DFT results

m-phase ZrO2 (P21/c) containing lutetium at 12.5% and niobium at 12.5% of all cations, cell and ions relaxed to zero stress, single Zr24Lu4Nb4O64 SQS cell | LDA (remark: not checked against measurements) | orientationally averaged ε_∞ 5.44
N_O defect in a-In-Ga-Zn-O with a cation ratio of In:Ga:Zn = 2:1:3, O site originally coordinated by Zn (1.89 Å) and two In (2.05 and 2.12 Å) | HISS (remark: a learned potential made the glass; not checked against measurements, and a related check on crystals missed; a single hole may be bound too weakly; one site in one model) | charge-state transition level (1+/0) under the CBM 0.98 eV | charge-state transition level (0/1−) under the CBM 0.10 eV | charge-state transition level (1+/0) referenced to the VBM 1.93 eV | charge-state transition level (0/1−) referenced to the VBM 2.81 eV
α-cristobalite SiO2(101) with 4.9 single silanols per nm², etch step (*CH2)(*O)2SiF + H(g) → (*O)2SiHF + *CH2• (H• breaking the Si-C back bond, from the Si side; CH2 in place of one of the site's O neighbours), 1.63 nm² cell | transition-state theory on rev-vdW-DF2//r2SCAN+rVV10 (remark: r2SCAN+rVV10 missed its lab check on barriers; semilocal DFT tends to lower or remove radicals' barriers) | log10 of the reaction rate per free site (s⁻¹) from the gas at 1 Torr and 25 °C -8.0 | log10 of the reaction rate per free site (s⁻¹) from the gas at 1 Torr and 250 °C -2.6 | log10 of the reaction rate per free site (s⁻¹) from the gas at 1 Torr and 600 °C 0.3
gas-phase dissociation c-C3F6 → C3F5 (SMILES F[C]1C(F)(F)C1(F)F) + F, parent molecule: hexafluorocyclopropane | ωB97M-V//ωB97X-D3(BJ) (remark: not checked against measurements) | dissociation energy at 0 K 5.01 eV
the gas-phase dissociative electron attachment e⁻ + GaMe(OMe) → Ga(OMe) + CH3⁻ | CCSD(T)//ωB97X-D3(BJ) (remark: not checked against measurements) | thermodynamic energy threshold E_thr at 0 K 0.81 eV
gas-phase dissociation InH3(PMe3)⁺ (in loosely held pieces) → InH3⁺ (as loosely held pieces) + PMe3 | ωB97M-V//ωB97X-D3(BJ) (remark: not checked against measurements) | ΔE_diss(0 K) 3.56 eV
AlCpCl adsorbed on Al/Sc-terminated Al3Sc(111) | optB88-vdW//rev-vdW-DF2 (remark: the same calculation in rev-vdW-DF2 missed its lab check; some starts fell apart, so it may be short-lived) | formation energy w.r.t. Al(s) + CH4(g) + HCl(g) + H2(g) 3.11 eV
clean NiSi(010) slab (Miller indices referred to the Pnma cell with b shortest), C atom (bonded to 3 H and C) of intact adsorbed acetic acid, adsorption density 0.89 nm⁻² | PBEsol ΔSCF on r2SCAN+rVV10 geometries (remark: not checked against measurements; the thin slab distorts; the surface is metastable, as it has a lower form; at best metastable, as a reacted form is lower) | C 1s binding energy shift with respect to C bound to 3 H and another C in gaseous AcOH (adsorbate-free surface's work function added) -2.09 eV